DFT results

the reactant complex of the gas-phase protolysis ReCl5 + N2H4 → Re(NH2NH)Cl4 + HCl, triplet
functional: ωB97X-V
r(H–Cl) for the bond made in the reaction: 2.58 Å
Mayer bond order (MBO) of the H–Cl bond created during the reaction: 0.00

gas-phase complex formed between VCl4 and (CH3)2NNH2 before protolysis releases HCl and leaves V(CH3N(CH3)NH)Cl3, doublet
functional: ωB97X-D3(BJ)
r(H–Cl) for the bond made in the reaction: 2.54 Å
Mayer bond order (MBO) of the H–Cl bond created during the reaction: 0.04

transition state of the gas-phase silylation Ni(tmeda)Cl2 + SiH4 → Ni(tmeda)(SiH3)Cl + HCl, singlet path; tmeda: tetramethylethylenediamine
functional: ωB97X-D3(BJ)
length of the forming H–Cl bond: 1.80 Å
Mayer bond index for the forming H-Cl bond: 0.30